With r2SCAN, we obtain for an O atom (bonded to 2 In, 1 Ga and 1 Zn; 2.38 Å from the defect) at an O vacancy holding one H (charge -1; as H on metal; the missing O was bonded to 1 In, 2 Ga and 1 Zn; nearest metals Ga at 1.6 Å, Ga at 1.6 Å, Zn at 2.1 Å, In at 2.1 Å and In at 3.7 Å) in amorphous In-Ga-Zn-O (In:Ga:Zn = 2:1:1) (remark: such values missed their lab check; a learned potential made the glass; it may ionize in a larger cell; metals trap two of the electrons, and in HSE06 such forms are almost never as stable as charge +1) a C_Q(¹⁷O) of -1.26 MHz and a quadrupolar asymmetry of 0.43.

Calculations on an O atom (bonded to 4 In at 2.13 to 2.32 Å) in amorphous In-Ga-Zn-O (In:Ga:Zn = 10:1:1) (defect-free, quenched sample 5) with LAK on r²SCAN geometries (remark: such values missed their lab check; a learned potential made the glass) yield a C_Q(¹⁷O) of -0.71 MHz.

With r2SCAN, we obtain for an O atom (bonded to 3 In and 1 Zn; 3.33 Å from the defect) at an O vacancy holding one H (charge -1; as H on metal; the missing O was bonded to 4 In; nearest metals In at 2.0 Å, In at 2.2 Å, In at 2.3 Å, In at 2.6 Å and Zn at 3.5 Å) in a-InZnO (In:Zn = 2:1) (remark: such values missed their lab check; a learned potential made the glass; it may ionize in a larger cell; metals trap two of the electrons, and in HSE06 such forms are almost never as stable as charge +1) a C_Q(¹⁷O) of 1.08 MHz and a quadrupolar asymmetry of 0.62.

Calculations on an O atom (bonded to 2 Ga and 1 Zn; to 3 Ga and 1 Zn without the defect; 1.86 Å from the defect) at an O vacancy (charge +2; the missing O was bonded to 2 Ga and 1 Zn; nearest metals Ga at 1.6 Å, Ga at 2.0 Å, Zn at 2.0 Å, Zn at 3.0 Å and Zn at 3.4 Å) in amorphous Ga-Zn oxide (Ga:Zn = 1:1) with HSE06 on r²SCAN geometries (remark: such values missed their lab check; a learned potential made the glass; includes a lasting rearrangement of the glass) yield a C_Q(¹⁷O) of 5.49 MHz.

Calculations on an O atom (bonded to 1 In, 1 Ga and 1 Zn; 3.39 Å from the defect) at an O vacancy holding one H (charge +1; as H on metal; the missing O was bonded to 3 Ga; nearest metals Ga at 1.8 Å, Ga at 2.0 Å, Ga at 2.5 Å, Ga at 3.4 Å and In at 3.6 Å) in amorphous In-Ga-Zn oxide (In:Ga:Zn = 1:4:1) with LAK on r²SCAN geometries (remark: such values missed their lab check; a learned potential made the glass) yield a C_Q(¹⁷O) of 5.04 MHz.

With HSE06 on r²SCAN geometries, we obtain for an O atom (bonded to 1 In and 2 Ga; 2.35 Å from the defect) at an O vacancy (charge +2; the missing O was bonded to 1 In and 2 Ga; nearest metals Ga at 2.4 Å, In at 2.5 Å, Ga at 2.5 Å, Zn at 2.9 Å and Zn at 3.3 Å) in amorphous In-Ga-Zn-O (In:Ga:Zn = 1:3:2) (remark: such values missed their lab check; a learned potential made the glass) a C_Q(¹⁷O) of 5.83 MHz.

Calculations on an O atom (bonded to 2 Ga and 1 Zn; 3.28 Å from the defect) at an O vacancy holding one H (charge -1; as H on metal; the missing O was bonded to 1 In, 2 Ga and 1 Zn; nearest metals Ga at 1.8 Å, In at 1.9 Å, Ga at 2.3 Å, Zn at 2.3 Å and Ga at 3.5 Å) in amorphous In-Ga-Zn-O (In:Ga:Zn = 3:2:1) with HSE06 on r²SCAN geometries (remark: such values missed their lab check; a learned potential made the glass; metals trap two of the electrons, and in HSE06 such forms are almost never as stable as charge +1) yield a C_Q(¹⁷O) of 3.69 MHz.

With HSE06 on r²SCAN geometries, we obtain for an O atom (bonded to 3 Ga; 3.56 Å from the defect) at interstitial H (charge -1; as a hydroxyl; nearest metals Ga at 2.4 Å, Ga at 2.5 Å, Ga at 2.5 Å, Ga at 2.7 Å and Ga at 2.8 Å) in a-InGaO (In:Ga = 1:5) (remark: such values missed their lab check; a learned potential made the glass; metals trap two of the electrons, and in HSE06 such forms are almost never as stable as charge +1; the sign means little, as η is near 1) a C_Q(¹⁷O) of 4.91 MHz.

Calculations on an O atom (bonded to 1 Ga and 3 Zn; 2.75 Å from the defect) at an O vacancy holding one H (charge -1; as H on metal; the missing O was bonded to 1 Ga and 3 Zn; nearest metals Ga at 1.7 Å, Zn at 1.8 Å, Zn at 2.3 Å, Zn at 2.6 Å and Zn at 3.1 Å) in a-GaZnO (Ga:Zn = 1:5) with LAK on r²SCAN geometries (remark: such values missed their lab check; a learned potential made the glass; it may ionize in a larger cell; metals trap two of the electrons, and in HSE06 such forms are almost never as stable as charge +1) yield a C_Q(¹⁷O) of 2.95 MHz.

With r2SCAN, we obtain for an O atom (bonded to 1 In and 3 Zn; to 1 In and 2 Zn without the defect; 2.78 Å from the defect) at interstitial H (charge -1; as H on metal; nearest metals Zn at 1.7 Å, Zn at 1.8 Å, Zn at 2.9 Å, Zn at 2.9 Å and In at 3.1 Å) in amorphous In-Ga-Zn-O (In:Ga:Zn = 5:1:6) (remark: such values missed their lab check; a learned potential made the glass; usually not the lowest form at this charge) a C_Q(¹⁷O) of -3.32 MHz and a quadrupolar asymmetry of 0.11.

Calculations on an O atom (bonded to 2 Ga and 1 Zn; 3.25 Å from the defect) at interstitial H (charge +1; as a hydroxyl; nearest metals Ga at 2.5 Å, Ga at 2.6 Å, Ga at 3.1 Å, Ga at 3.4 Å and Ga at 3.5 Å) in a-GaZnO (Ga:Zn = 5:1) with r2SCAN (remark: such values missed their lab check; a learned potential made the glass; the sign means little, as η is near 1) yield a C_Q(¹⁷O) of 5.13 MHz and a quadrupolar asymmetry of 0.95.

Calculations on an O atom (bonded to 3 In and 1 Ga at 2.00 to 2.32 Å) in amorphous In-Ga-Zn-O (In:Ga:Zn = 3:1:1) (defect-free, quenched sample 6) with r²SCAN with semicore states (remark: such values missed their lab check; a learned potential made the glass) yield a C_Q(¹⁷O) of 2.37 MHz.

With r2SCAN, we obtain for an O atom (bonded to 3 Ga; 3.19 Å from the defect) at an O vacancy holding one H (charge +1; as H on metal; the missing O was bonded to 3 Ga; nearest metals Ga at 1.7 Å, Ga at 1.9 Å, Ga at 2.3 Å, Ga at 3.0 Å and Ga at 3.7 Å) in amorphous Ga2O3 (a-Ga2O3) (remark: such values missed their lab check; a learned potential made the glass) a C_Q(¹⁷O) of 4.93 MHz and a quadrupolar asymmetry of 0.54.

Calculations on an O atom (bonded to 4 In; 3.95 Å from the defect) at an O vacancy (charge +2; the missing O was bonded to 2 In and 2 Zn; nearest metals Zn at 2.1 Å, Zn at 2.2 Å, In at 2.3 Å, In at 2.8 Å and In at 3.3 Å) in amorphous In-Zn oxide (In:Zn = 1:1) with HSE06 on r²SCAN geometries (remark: such values missed their lab check; a learned potential made the glass) yield a C_Q(¹⁷O) of 2.55 MHz.

With HSE06 on r²SCAN geometries, we obtain for an O atom (bonded to 1 In and 3 Zn; 2.60 Å from the defect) at an O vacancy holding one H (charge -1; as H on metal; the missing O was bonded to 1 In and 3 Zn; nearest metals In at 1.5 Å, Zn at 1.8 Å, Zn at 1.9 Å, Zn at 2.2 Å and In at 3.3 Å) in a-InZnO (In:Zn = 1:3) (remark: such values missed their lab check; a learned potential made the glass; it may ionize in a larger cell; metals trap two of the electrons, and in HSE06 such forms are almost never as stable as charge +1) a C_Q(¹⁷O) of -1.92 MHz.

Calculations on an O atom (bonded to 3 In; 3.30 Å from the defect) at an O vacancy holding one H (charge +1; as H on metal; the missing O was bonded to 4 In; nearest metals In at 2.3 Å, In at 2.4 Å, In at 2.5 Å, In at 2.6 Å and In at 3.5 Å) in amorphous In2O3 (a-In2O3) with HSE06 on r²SCAN geometries (remark: such values missed their lab check; a learned potential made the glass) yield a C_Q(¹⁷O) of 5.75 MHz.

With LAK on r²SCAN geometries, we obtain for an O atom (bonded to 1 In, 1 Ga and 1 Zn; 2.95 Å from the defect) at an O vacancy holding one H (charge -1; as H on metal; the missing O was bonded to 1 In, 2 Ga and 1 Zn; nearest metals Zn at 1.9 Å, Ga at 1.9 Å, In at 2.5 Å, Ga at 2.9 Å and Ga at 3.1 Å) in amorphous InGaZnO4 (remark: such values missed their lab check; a learned potential made the glass; it may ionize in a larger cell; metals trap two of the electrons, and in HSE06 such forms are almost never as stable as charge +1; includes a lasting rearrangement of the glass) a C_Q(¹⁷O) of 4.86 MHz.

With HSE06 on r²SCAN geometries, we obtain for an O atom (bonded to 1 In, 1 Ga and 1 Zn; 2.95 Å from the defect) at an O vacancy holding two H (charge 0; as two H on metals; the missing O was bonded to 3 In and 1 Zn; nearest metals Zn at 2.3 Å, In at 2.3 Å, In at 2.4 Å, In at 2.5 Å and In at 3.0 Å) in amorphous In-Ga-Zn oxide (In:Ga:Zn = 1:3:6) (remark: such values missed their lab check; a learned potential made the glass) a C_Q(¹⁷O) of 5.03 MHz.

With r2SCAN, we obtain for an O atom (bonded to 1 Ga and 3 Zn; 3.26 Å from the defect) at interstitial H (charge -1; as a hydroxyl; nearest metals Ga at 2.6 Å, In at 2.7 Å, In at 2.7 Å, Zn at 2.8 Å and Zn at 2.8 Å) in amorphous In-Ga-Zn oxide (In:Ga:Zn = 3:1:2) (remark: such values missed their lab check; a learned potential made the glass; metals trap two of the electrons, and in HSE06 such forms are almost never as stable as charge +1; includes a lasting rearrangement of the glass) a C_Q(¹⁷O) of -3.33 MHz and a quadrupolar asymmetry of 0.64.

With r2SCAN, we obtain for an O atom (bonded to 1 In and 2 Ga; 3.94 Å from the defect) at an O vacancy (charge +2; the missing O was bonded to 1 In and 2 Ga; nearest metals In at 2.4 Å, Ga at 2.5 Å, Ga at 2.6 Å, Ga at 2.8 Å and Ga at 3.2 Å) in a-InGaO (In:Ga = 1:2) (remark: such values missed their lab check; a learned potential made the glass; includes a lasting rearrangement of the glass) a C_Q(¹⁷O) of 5.17 MHz and a quadrupolar asymmetry of 0.59.

With HSE06 on r²SCAN geometries, we obtain for an O atom (bonded to 2 In and 2 Zn; 3.59 Å from the defect) at an O vacancy (charge +2; the missing O was bonded to 2 In and 1 Zn; nearest metals In at 1.7 Å, In at 2.4 Å, Zn at 2.8 Å, Ga at 3.1 Å and Zn at 3.5 Å) in amorphous In-Ga-Zn-O (In:Ga:Zn = 2:1:2) (remark: such values missed their lab check; a learned potential made the glass; the sign means little, as η is near 1) a C_Q(¹⁷O) of 3.07 MHz.

With r²SCAN with semicore states, we obtain for an O atom (bonded to 4 In at 2.13 to 2.24 Å) in a-InGaO (In:Ga = 2:1) (defect-free, quenched sample 7) (remark: such values missed their lab check; a learned potential made the glass) a C_Q(¹⁷O) of -1.07 MHz.

With r2SCAN, we obtain for an O atom (bonded to 3 In and 1 Zn; 3.11 Å from the defect) at an O vacancy (charge +2; the missing O was bonded to 3 In; nearest metals In at 2.5 Å, In at 2.6 Å, In at 2.6 Å, In at 3.4 Å and In at 3.4 Å) in a-InZnO (In:Zn = 5:1) (remark: such values missed their lab check; a learned potential made the glass) a C_Q(¹⁷O) of 3.18 MHz and a quadrupolar asymmetry of 0.84.

With r2SCAN, we obtain for an O atom (bonded to 1 Ga and 3 Zn; 3.54 Å from the defect) at an O vacancy holding two H (charge +2; as one H on metal and a hydroxyl; the missing O was bonded to 1 Ga and 3 Zn; nearest metals Ga at 1.7 Å, Zn at 2.3 Å, Zn at 2.8 Å, Zn at 3.0 Å and Zn at 3.4 Å) in a-GaZnO (Ga:Zn = 1:2) (remark: such values missed their lab check; a learned potential made the glass) a C_Q(¹⁷O) of -2.90 MHz and a quadrupolar asymmetry of 0.41.

Calculations on an O atom (bonded to 3 In and 1 Zn; 3.29 Å from the defect) at an O vacancy (charge +2; the missing O was bonded to 1 In and 3 Zn; nearest metals Zn at 2.3 Å, In at 2.4 Å, Zn at 2.8 Å, Zn at 2.9 Å and Zn at 3.0 Å) in a-InZnO (In:Zn = 1:2) with LAK on r²SCAN geometries (remark: such values missed their lab check; a learned potential made the glass) yield a C_Q(¹⁷O) of -2.50 MHz.

With HSE06 on r²SCAN geometries, we obtain for an O atom (bonded to 2 Ga and 2 Zn; 3.81 Å from the defect) at interstitial H (charge -1; as a hydroxyl; nearest metals Zn at 2.3 Å, Zn at 2.4 Å, Ga at 2.6 Å, Zn at 2.8 Å and Ga at 3.1 Å) in amorphous In-Ga-Zn-O (In:Ga:Zn = 1:2:1) (remark: such values missed their lab check; a learned potential made the glass; metals trap two of the electrons, and in HSE06 such forms are almost never as stable as charge +1; the sign means little, as η is near 1) a C_Q(¹⁷O) of 2.25 MHz.

With r2SCAN, we obtain for an O atom (neighbours Ga at 1.80 Å (which has 4 O), Ga at 1.89 Å (3 O), Zn at 1.93 Å (4 O); 2.68 Å from the defect) at interstitial H (charge -1; as H on metal; nearest metals Ga at 1.6 Å, Ga at 3.3 Å, Ga at 3.4 Å, Ga at 3.5 Å and Ga at 3.5 Å) in a-GaZnO (Ga:Zn = 2:1) (remark: such values missed their lab check; a learned potential made the glass; usually not the lowest form at this charge) a C_Q(¹⁷O) of 5.81 MHz and a quadrupolar asymmetry of 0.38.

With r2SCAN, we obtain for an O atom (bonded to 3 In; 2.67 Å from the defect) at interstitial H (charge -1; as a hydroxyl; nearest metals Ga at 2.6 Å, In at 2.6 Å, In at 2.6 Å, Ga at 3.1 Å and In at 3.2 Å) in amorphous In-Ga oxide (In:Ga = 1:1) (remark: such values missed their lab check; a learned potential made the glass; it may ionize in a larger cell; metals trap two of the electrons, and in HSE06 such forms are almost never as stable as charge +1; includes a lasting rearrangement of the glass) a C_Q(¹⁷O) of 5.34 MHz and a quadrupolar asymmetry of 0.86.

With LAK on r²SCAN geometries, we obtain for an O atom (bonded to 1 Ga and 2 Zn; 3.26 Å from the defect) at interstitial H (charge -1; as a hydroxyl; nearest metals Ga at 2.5 Å, Zn at 2.6 Å, Zn at 2.6 Å, Zn at 2.9 Å and Ga at 2.9 Å) in amorphous In-Ga-Zn-O (In:Ga:Zn = 1:1:4) (remark: such values missed their lab check; a learned potential made the glass; it may ionize in a larger cell; metals trap two of the electrons, and in HSE06 such forms are almost never as stable as charge +1) a C_Q(¹⁷O) of 4.57 MHz.

Calculations on an O atom (bonded to 2 In and 1 Ga; to 1 In, 1 Ga and 1 Zn without the defect; 3.46 Å from the defect) at interstitial H (charge +1; as a hydroxyl; nearest metals Zn at 2.5 Å, Ga at 2.6 Å, In at 2.6 Å, In at 2.7 Å and In at 2.7 Å) in amorphous In-Ga-Zn-O (In:Ga:Zn = 2:3:1) with r2SCAN (remark: such values missed their lab check; a learned potential made the glass) yield a C_Q(¹⁷O) of 3.17 MHz and a quadrupolar asymmetry of 0.76.

Calculations on an O atom (bonded to 3 In and 1 Ga; 3.32 Å from the defect) at interstitial H (charge +1; as a hydroxyl; nearest metals In at 2.7 Å, In at 2.7 Å, In at 2.8 Å, Ga at 3.1 Å and In at 3.5 Å) in a-InGaO (In:Ga = 3:1) with HSE06 on r²SCAN geometries (remark: such values missed their lab check; a learned potential made the glass) yield a C_Q(¹⁷O) of 2.91 MHz.

Calculations on an O atom (bonded to 2 In and 1 Ga; 2.83 Å from the defect) at interstitial H (charge -1; as a hydroxyl; nearest metals Zn at 2.4 Å, Ga at 2.5 Å, Ga at 2.5 Å, Ga at 2.6 Å and Zn at 3.3 Å) in amorphous In-Ga-Zn-O (In:Ga:Zn = 2:1:3) with LAK on r²SCAN geometries (remark: such values missed their lab check; a learned potential made the glass; metals trap two of the electrons, and in HSE06 such forms are almost never as stable as charge +1; includes a lasting rearrangement of the glass; the sign means little, as η is near 1) yield a C_Q(¹⁷O) of -4.77 MHz.